With DD-PBE0 on HSE06 geometries, we obtain for a scandium interstitial in diamond cubic silicon (charge 0, spin 3/2, about Td symmetry, nucleus: Sc with 10 Si at 2.50 to 2.79 Å, part of the defect and with the most spin) (remark: the ground state is unsure; sensitive to the k-mesh) a ∫(ρ↑ − ρ↓) dV over the atom's Voronoi cell of 0.591 electrons. Calculations on a fluorine substitutional on carbon in 4H-silicon carbide (4H polytype, charge 0, spin 1/2, on the quasi-cubic site of C, about Cs symmetry, nucleus: Si with 4 C at 1.87 to 1.89 Å, 3.33 Å from the atom with the most spin) with PBEsol on HSE06 geometries yield a ∫(ρ↑ − ρ↓) dV over the atom's Voronoi cell of 0.019 electrons. Calculations on F on O's site next to N on O's site in monoclinic HfO2 in P21/c (charge +1, spin 1/2, on the O site with 3 Hf at a mean 2.08 Å and the O site with 3 Hf at a mean 2.08 Å, about C1 symmetry, nucleus: Hf with 6 O at 2.04 to 2.23 Å and 1 N at 2.12 Å, 2.12 Å from the atom with the most spin) with HSE06 (remark: this charge is never the stable one) yield a ∫(ρ↑ − ρ↓) dV over the atom's Voronoi cell of -0.003 electrons, a s-orbital spin population in the atom's PAW sphere of -0.001 electrons and an atomic d spin population ρ_d (PAW sphere) of -0.006 electrons. Calculations on Si on In's site next to interstitial O in bixbyite In2O3 in Ia-3 (charge +2, spin 1/2, on the In site with 6 O at a mean 2.19 Å, about C1 symmetry, nucleus: Si with 6 O at 1.73 to 1.92 Å, part of the defect, 1.87 Å from the atom with the most spin) with HSE06 yield a ∫(ρ↑ − ρ↓) dV over the atom's Voronoi cell of -0.007 electrons, a s-orbital spin population in the atom's PAW sphere of -0.002 electrons, a N_p↑ − N_p↓ in the atom's PAW sphere of -0.004 electrons and an atomic d spin population ρ_d (PAW sphere) of -0.003 electrons.